Simulation summary

At the DFT (PBEsol) level, SrAg4 [I4/mmm] (remark: without LO-TO splitting) shows a maximum zone-center phonon frequency (no LO-TO splitting) of 194 1/cm.